With MS2, we obtain for NbAs$_{2}$ (C2/m, No. 12) (remark: doubtful: it includes the strain energy of another functional's geometry) an energy of formation of -0.63 eV per atom.